Calculations on an O atom (bonded to 1 In, 1 Ga and 1 Zn at 1.82 to 2.08 Å) in a-InGaZnO4 model prepared by cooling at 3 K/ps (defect-free, quenched sample 8) with HSE06 on r²SCAN geometries (remark: such values missed their lab check; a learned potential made the glass) yield a quadrupole coupling C_Q of ¹⁷O of 5.77 MHz.

Calculations on an O atom (bonded to 2 Ga and 1 Zn; 2.98 Å from the defect) at interstitial H (charge -1; as a hydroxyl; nearest metals Ga at 2.4 Å, Zn at 2.4 Å, Ga at 2.7 Å, Ga at 2.8 Å and Ga at 2.8 Å) in gallium zinc oxide (amorphous, 1 Ga per 1 Zn) with HSE06 on r²SCAN geometries (remark: such values missed their lab check; a learned potential made the glass; metals trap two of the electrons, and in HSE06 such forms are almost never as stable as charge +1; includes a lasting rearrangement of the glass) yield a quadrupole coupling C_Q of ¹⁷O of 5.93 MHz.

Calculations on an O atom (bonded to 1 In and 3 Zn; 3.61 Å from the defect) (the lower in coupling of 2 such) at an O vacancy holding two H (charge +2; as one H on metal and a hydroxyl; the missing O was bonded to 1 In and 3 Zn; nearest metals Zn at 2.0 Å, Zn at 2.3 Å, Zn at 2.4 Å, In at 2.4 Å and Zn at 3.2 Å) in indium zinc oxide (amorphous, 1 In per 3 Zn) with r2SCAN (remark: such values missed their lab check; a learned potential made the glass) yield a quadrupole coupling C_Q of ¹⁷O of -2.41 MHz and a field-gradient asymmetry η of 0.74.

Calculations on an O atom (bonded to 3 In at 2.03 to 2.10 Å) in amorphous In-Ga-Zn-O (In:Ga:Zn = 4:2:3) (defect-free, quenched sample 4) with r²SCAN with semicore states (remark: such values missed their lab check; a learned potential made the glass) yield a quadrupole coupling C_Q of ¹⁷O of 5.24 MHz.

Calculations on an O atom (bonded to 4 In; 2.58 Å from the defect) at interstitial H (charge -1; as a hydroxyl; nearest metals In at 2.4 Å, In at 2.5 Å, In at 2.6 Å, Ga at 2.8 Å and In at 3.1 Å) in amorphous In-Ga oxide (In:Ga = 2:1) with LAK on r²SCAN geometries (remark: such values missed their lab check; a learned potential made the glass; the structure isn't a minimum in HSE06; it may ionize in a larger cell; metals trap two of the electrons, and in HSE06 such forms are almost never as stable as charge +1) yield a quadrupole coupling C_Q of ¹⁷O of -2.07 MHz.

With r2SCAN, we obtain for an O atom (bonded to 3 In at 2.06 to 2.12 Å) in amorphous In2O3 (defect-free, quenched sample 4) (remark: such values missed their lab check; a learned potential made the glass) a quadrupole coupling C_Q of ¹⁷O of 4.81 MHz and a field-gradient asymmetry η of 0.67.

Calculations on an O atom (bonded to 1 In, 2 Ga and 1 Zn; 3.19 Å from the defect) at an O vacancy holding one H (charge -1; as H on metal; the missing O was bonded to 1 In, 2 Ga and 1 Zn; nearest metals Ga at 1.8 Å, In at 2.0 Å, In at 2.2 Å, Zn at 2.5 Å and In at 3.2 Å) in amorphous In-Ga-Zn oxide (In:Ga:Zn = 1:2:1) with LAK on r²SCAN geometries (remark: such values missed their lab check; a learned potential made the glass; the structure isn't a minimum in HSE06; metals trap two of the electrons, and in HSE06 such forms are almost never as stable as charge +1) yield a quadrupole coupling C_Q of ¹⁷O of 1.91 MHz.

With r²SCAN with semicore states, we obtain for an O atom (bonded to 2 Ga and 1 Zn at 1.86 to 2.04 Å) (the higher in coupling of 2 such) in gallium zinc oxide (amorphous, 5 Ga per 1 Zn) (defect-free, quenched sample 2) (remark: such values missed their lab check; a learned potential made the glass) a quadrupole coupling C_Q of ¹⁷O of 5.62 MHz.

With HSE06 on r²SCAN geometries, we obtain for an O atom (bonded to 2 Ga and 2 Zn; 2.50 Å from the defect) at an O vacancy holding one H (charge -1; as H on metal; the missing O was bonded to 2 Ga and 2 Zn; nearest metals Ga at 1.8 Å, Ga at 2.2 Å, Zn at 2.4 Å, Zn at 2.6 Å and Zn at 2.9 Å) in amorphous In-Ga-Zn-O (In:Ga:Zn = 1:3:6) (remark: such values missed their lab check; a learned potential made the glass; metals trap two of the electrons, and in HSE06 such forms are almost never as stable as charge +1) a quadrupole coupling C_Q of ¹⁷O of 2.54 MHz.

With HSE06 on r²SCAN geometries, we obtain for an O atom (bonded to 3 In and 1 Ga; 3.97 Å from the defect) at an O vacancy holding one H (charge +1; as H on metal; the missing O was bonded to 2 In and 1 Zn; nearest metals Zn at 1.8 Å, In at 2.0 Å, In at 2.3 Å, In at 3.3 Å and Zn at 3.5 Å) in amorphous In-Ga-Zn oxide (In:Ga:Zn = 2:1:3) (remark: such values missed their lab check; a learned potential made the glass) a quadrupole coupling C_Q of ¹⁷O of 2.84 MHz.

With r2SCAN, we obtain for an O atom (bonded to 3 In and 1 Zn; 3.03 Å from the defect) at an O vacancy holding one H (charge +1; as H on metal; the missing O was bonded to 2 In and 1 Ga; nearest metals In at 2.0 Å, In at 2.4 Å, Ga at 2.4 Å, Ga at 3.2 Å and Zn at 3.5 Å) in amorphous In-Ga-Zn oxide (In:Ga:Zn = 3:1:2) (remark: such values missed their lab check; a learned potential made the glass) a quadrupole coupling C_Q of ¹⁷O of -2.69 MHz and a field-gradient asymmetry η of 0.20.

With r2SCAN, we obtain for an O atom (bonded to 1 In, 2 Ga and 1 Zn; to 1 In and 2 Ga without the defect; 3.43 Å from the defect) at interstitial H (charge +1; as a hydroxyl; nearest metals Zn at 2.5 Å, Zn at 2.7 Å, Ga at 2.8 Å, In at 2.8 Å and In at 2.9 Å) in amorphous In-Ga-Zn-O (In:Ga:Zn = 2:2:1) (remark: such values missed their lab check; a learned potential made the glass) a quadrupole coupling C_Q of ¹⁷O of 3.50 MHz and a field-gradient asymmetry η of 0.83.

Calculations on an O atom (bonded to 1 In, 1 Ga and 1 Zn; 2.93 Å from the defect) at interstitial H (charge +1; as a hydroxyl; nearest metals Ga at 2.4 Å, In at 2.6 Å, In at 2.9 Å, Zn at 3.0 Å and Ga at 3.1 Å) in amorphous In-Ga-Zn-O (In:Ga:Zn = 2:3:1) with r2SCAN (remark: such values missed their lab check; a learned potential made the glass; includes a lasting rearrangement of the glass) yield a quadrupole coupling C_Q of ¹⁷O of 5.51 MHz and a field-gradient asymmetry η of 0.21.

Calculations on an O atom (bonded to 2 In and 2 Zn; 3.58 Å from the defect) at an O vacancy (charge +2; the missing O was bonded to 4 In; nearest metals In at 2.3 Å, In at 2.3 Å, In at 2.3 Å, In at 2.5 Å and In at 3.3 Å) in indium zinc oxide (amorphous, 1 In per 1 Zn) with LAK on r²SCAN geometries (remark: such values missed their lab check; a learned potential made the glass; the structure isn't a minimum in HSE06; includes a lasting rearrangement of the glass) yield a quadrupole coupling C_Q of ¹⁷O of 2.91 MHz.

Calculations on an O atom (bonded to 4 In at 2.11 to 2.29 Å) in indium gallium oxide (amorphous, 3 In per 1 Ga) (defect-free, quenched sample 3) with r2SCAN (remark: such values missed their lab check; a learned potential made the glass; the sign means little, as η is near 1) yield a quadrupole coupling C_Q of ¹⁷O of 1.15 MHz and a field-gradient asymmetry η of 0.95.

Calculations on an O atom (bonded to 1 Ga and 3 Zn; 2.91 Å from the defect) at an O vacancy holding one H (charge -1; as H on metal; the missing O was bonded to 4 Zn; nearest metals Zn at 1.7 Å, Zn at 2.1 Å, Zn at 2.2 Å, Zn at 2.7 Å and Ga at 3.1 Å) in gallium zinc oxide (amorphous, 1 Ga per 5 Zn) with r2SCAN (remark: such values missed their lab check; a learned potential made the glass; it may ionize in a larger cell; metals trap two of the electrons, and in HSE06 such forms are almost never as stable as charge +1) yield a quadrupole coupling C_Q of ¹⁷O of 2.49 MHz and a field-gradient asymmetry η of 0.15.